Computed values

Crystal; Space group; Method; Electron effective mass in the ab plane [m₀]
Fr2RbNiF6; I4/mmm; r2SCAN+U; 3.3